Calculated properties

Ag₂BiZnF₈ [P2/m, No. 10]
functional: r²SCAN shifted to the HSE06 gap
theoretical onset above band gap: 0.13 eV
onset of direct absorption at 10 per μm: 0.59 eV
direct absorption at 589 nm: 1.1 per μm
efficiency of an ideal solar cell 0.5 μm thick by direct absorption: 8.9 %

Ge₇Si₉ [P1, No. 1]
functional: r²SCAN shifted to the HSE06 gap
theoretical onset above band gap: 1.14 eV
onset of direct absorption at 10 per μm: 2.75 eV
direct absorption at 589 nm: 0.78 per μm
efficiency of an ideal solar cell 0.5 μm thick by direct absorption: 11.0 %

4H-BaMnO₂
functional: r²SCAN+U shifted to the HSE06 gap
theoretical onset above band gap: 0.33 eV
onset of direct absorption at 10 per μm: 3.39 eV
direct absorption at 589 nm: 0.00 per μm
efficiency of an ideal solar cell 0.5 μm thick by direct absorption: 6.1 %

PbSc₂S₄ [Pnma, No. 62]
functional: r²SCAN shifted to the HSE06 gap
theoretical onset above band gap: 0.48 eV
onset of direct absorption at 10 per μm: 3.32 eV
direct absorption at 589 nm: 0.00 per μm
efficiency of an ideal solar cell 0.5 μm thick by direct absorption: 5.2 %

AgPdSbO4 [Imma]
functional: r²SCAN shifted to the HSE06 gap
theoretical onset above band gap: 0.88 eV
onset of direct absorption at 10 per μm: 2.83 eV
direct absorption at 589 nm: 0.023 per μm
efficiency of an ideal solar cell 0.5 μm thick by direct absorption: 9.1 %

TlPd2Se3 [P-3m1]
functional: r²SCAN shifted to the HSE06 gap
theoretical onset above band gap: 0.12 eV
onset of direct absorption at 10 per μm: 1.09 eV
direct absorption at 589 nm: 59 per μm
efficiency of an ideal solar cell 0.5 μm thick by direct absorption: 16.1 %

Lu₂Br₃ [C2/m, No. 12]
functional: r²SCAN+rVV10 shifted to the HSE06 gap
theoretical onset above band gap: 0.35 eV
onset of direct absorption at 10 per μm: 1.95 eV
direct absorption at 589 nm: 17 per μm
efficiency of an ideal solar cell 0.5 μm thick by direct absorption: 22.4 %

Zn₃MnO₄ [I-42m, No. 121]
functional: r²SCAN+U shifted to the HSE06 gap
theoretical onset above band gap: 0.03 eV
onset of direct absorption at 10 per μm: 3.67 eV
direct absorption at 589 nm: 5.3 per μm
efficiency of an ideal solar cell 0.5 μm thick by direct absorption: 26.4 %

2H-LaBr₂
functional: r²SCAN+rVV10 shifted to the HSE06 gap
theoretical onset above band gap: 0.58 eV
onset of direct absorption at 10 per μm: 1.80 eV
efficiency of an ideal solar cell 0.5 μm thick by direct absorption: 17.0 %

Ruddlesden–Popper Cs₃Pb₂Br₇
functional: r²SCAN shifted to the HSE06 gap+SOC
theoretical onset above band gap: 0.00 eV
onset of direct absorption at 10 per μm: 2.97 eV
direct absorption at 589 nm: 3.4 per μm
efficiency of an ideal solar cell 0.5 μm thick by direct absorption: 28.8 %

YMn₂S₄ [P-1, No. 2]
functional: r²SCAN shifted to the HSE06 gap
theoretical onset above band gap: 0.28 eV
onset of direct absorption at 10 per μm: 1.75 eV
direct absorption at 589 nm: 14 per μm
efficiency of an ideal solar cell 0.5 μm thick by direct absorption: 24.9 %

HgGaAlSe₄ [I-4, No. 82]
functional: r²SCAN+rVV10 shifted to the HSE06 gap
theoretical onset above band gap: 0.04 eV
onset of direct absorption at 10 per μm: 3.00 eV
direct absorption at 589 nm: 0.96 per μm
efficiency of an ideal solar cell 0.5 μm thick by direct absorption: 19.5 %

LaPuCd2Sb2O2 [P4mm]
functional: r²SCAN shifted to the HSE06 gap
theoretical onset above band gap: 0.20 eV
onset of direct absorption at 10 per μm: 1.61 eV
direct absorption at 589 nm: 6.2 per μm
efficiency of an ideal solar cell 0.5 μm thick by direct absorption: 26.8 %

Ag6OF4 [Cc]
functional: r²SCAN shifted to the HSE06 gap
theoretical onset above band gap: 0.22 eV
onset of direct absorption at 10 per μm: 1.86 eV
direct absorption at 589 nm: 19 per μm
efficiency of an ideal solar cell 0.5 μm thick by direct absorption: 25.3 %

Cs₂NaInP₂ [Ibam, No. 72]
functional: r²SCAN+rVV10 shifted to the HSE06 gap
theoretical onset above band gap: 0.25 eV
onset of direct absorption at 10 per μm: 2.68 eV
direct absorption at 589 nm: 0.00 per μm
efficiency of an ideal solar cell 0.5 μm thick by direct absorption: 15.6 %

Rb₂HgNp₃S₈ [R3m, No. 160]
functional: r²SCAN+rVV10 shifted to the HSE06 gap
theoretical onset above band gap: 0.15 eV
onset of direct absorption at 10 per μm: 2.85 eV
direct absorption at 589 nm: 0.00 per μm
efficiency of an ideal solar cell 0.5 μm thick by direct absorption: 13.2 %

Hf₂TiPt₄Sb₄ [I-42m, No. 121]
functional: r²SCAN shifted to the HSE06 gap
theoretical onset above band gap: 0.66 eV
onset of direct absorption at 10 per μm: 2.02 eV
direct absorption at 589 nm: 19 per μm
efficiency of an ideal solar cell 0.5 μm thick by direct absorption: 15.3 %

Cs₃Ba₂UTe₆ [C2/m, No. 12]
functional: r²SCAN+rVV10 shifted to the HSE06 gap
theoretical onset above band gap: 0.08 eV
onset of direct absorption at 10 per μm: 1.79 eV
direct absorption at 589 nm: 8.7 per μm
efficiency of an ideal solar cell 0.5 μm thick by direct absorption: 29.7 %

LaYCr₂O₈ [I-4m2, No. 119]
functional: r²SCAN+U shifted to the HSE06 gap
theoretical onset above band gap: 0.21 eV
onset of direct absorption at 10 per μm: 2.45 eV
direct absorption at 589 nm: 0.00 per μm
efficiency of an ideal solar cell 0.5 μm thick by direct absorption: 12.3 %

PbRu₂O₆ [P-31m, No. 162]
functional: r²SCAN shifted to the HSE06 gap
theoretical onset above band gap: 0.36 eV
onset of direct absorption at 10 per μm: 1.80 eV
direct absorption at 589 nm: 44 per μm
efficiency of an ideal solar cell 0.5 μm thick by direct absorption: 21.8 %

C14H10Br2Cu2N4 [C2/c]
functional: r²SCAN+rVV10 shifted to the HSE06 gap
theoretical onset above band gap: 0.00 eV
onset of direct absorption at 10 per μm: 1.75 eV
direct absorption at 589 nm: 12 per μm
efficiency of an ideal solar cell 0.5 μm thick by direct absorption: 25.8 %

K2RuCl4F2 [C2/m]
functional: r²SCAN shifted to the HSE06 gap
theoretical onset above band gap: 0.62 eV
onset of direct absorption at 10 per μm: 3.30 eV
direct absorption at 589 nm: 0.00 per μm
efficiency of an ideal solar cell 0.5 μm thick by direct absorption: 3.7 %

K₄SnTe₂Se₂ [Pnma, No. 62]
functional: r²SCAN+rVV10 shifted to the HSE06 gap
theoretical onset above band gap: 0.06 eV
onset of direct absorption at 10 per μm: 2.81 eV
direct absorption at 589 nm: 0.00 per μm
efficiency of an ideal solar cell 0.5 μm thick by direct absorption: 12.5 %

matlockite-type BiOI
functional: r²SCAN shifted to the HSE06 gap+SOC
theoretical onset above band gap: 0.25 eV
onset of direct absorption at 10 per μm: 2.62 eV
direct absorption at 589 nm: 0.52 per μm
efficiency of an ideal solar cell 0.5 μm thick by direct absorption: 17.5 %